Calculated properties

the reaction Ru(CH2CHCHCH2)(PhEt)* → Ru(cyclo[C(CHCH3)CHCHCHCHCH])(CH2CHCHCH2)* + H* on Ru(0001) precovered with 7.5 NH per nm² (1.59 nm² cell, PhEt: ethylbenzene) was studied in r²SCAN+rVV10//rev-vdW-DF2 (remark: the same calculation in rev-vdW-DF2 missed its lab check on clean surfaces' barriers; an adsorbate's ring lies on the surface, and has nearly left its metal; the layer has a lower arrangement that the search missed), where its activation energy (E_a) relative to the adsorbed reactant state equals 0.54 eV.
the bond-breaking step N$_2$H$_4$* → NH$_2$NH* + H* on chlorine-precovered molybdenum (110), 5.3 Cl nm⁻² (1.12 nm² cell) was studied in rev-vdW-DF2 (remark: this method missed its lab check on clean surfaces' barriers; the layer rearranges into a higher form than its reference, and a lower one may exist), where its activation energy (E_a) relative to the adsorbed reactant state equals 0.69 eV, its activation barrier for the back reaction starting from separately adsorbed products equals 1.59 eV and its change in transition-state energy from the clean surface, with both energies relative to the gas equals 0.38 eV.
the reaction Rh(cod)(Cp)* → Rh(cyclo[CCHCHCHCH])(cod)* + H* on Rh(211) precovered with 7.9 O per nm² (1.78 nm² cell, cod: 1,5-cyclooctadiene) was studied in r²SCAN+rVV10//rev-vdW-DF2 (remark: the same calculation in rev-vdW-DF2 missed its lab check on clean surfaces' barriers; the surface itself rearranges; the layer rearranges into a higher form than its reference, and a lower one may exist; an adsorbate's ring lies on the surface, and has nearly left its metal; the slab's lower magnetic state isn't used), where its activation energy (E_a) relative to the adsorbed reactant state equals 1.12 eV.
cobalt–ligand bond scission Co(CH3N(CH3)CH2CHN(CH3)CH3)Cl2* → CoCl2* + CH3N(CH3)CH2CHN(CH3)CH3* on Co/Si-terminated CoSi2(110) was studied in rev-vdW-DF2 (remark: this method missed its lab check; the barrier may be too low, as DFT didn't follow the whole path), where its activation energy (E_a) relative to the adsorbed reactant state equals 0.44 eV.
splitting of CHC(O)CCO* into co-products CHC(C)O* and CO* on the (100) face of iridium was studied in rev-vdW-DF2 (remark: this method missed its lab check), where its activation energy (E_a) relative to the adsorbed reactant state equals 0.41 eV.